orthorhombic CuCoHfS4 (Imma); r2SCAN meta-GGA; mh* along a 0.61 m_e; hole effective mass along c 1.3 m_e; hole effective mass along b 1.4 m_e
trigonal CuPtAsO6 (P-31c); r2SCAN meta-GGA; formation energy per atom -0.82 eV atom⁻¹
monoclinic AcFe2RhO6(O2) (P2/m); r²SCAN+U; maximum sphere-projected spin moment 3.68 Bohr magnetons
trigonal MnGeTeO6 (P312); r²SCAN+U; separation of the two highest valence bands in the VBM spin channel 0.02 eV